Q: What does HSE06 give for the Ti_Mo⁰ defect (site 4 of 4) in TiMo7 (space group P4/mmm, tetragonal) (32-atom simulation cell)?
A: The DOS within ~0.4 eV of EF is 0.451 states/eV per atom.

Q: What does GGA-PBEsol give for a (11-20)-oriented surface of AuInBi (space group P3m1, trigonal) (9.4 Å slab) (remark: doubtful)?
A: The DOS within ~0.2 eV of EF is 0.410 states/eV per atom.

Task: estimate the vdW-DF3-opt1 result for La2CSe (space group R-3m, rhombohedral).
Answer: volume per atom 24 Å^3/atom

Q: What does r²SCAN give for the Ni_Ir defect in Nb3Ir (space group Pm-3n, cubic) (1 out of 8)?
A: The DOS within ~0.4 eV of EF is 0.740 states/eV per atom.